Computed values

- CaF2 in Fm-3m, interstitial K: r2SCAN (remark: this charge state isn't settled) distance from the K atom to its nearest neighbour, F (charge 0) 2.37 Å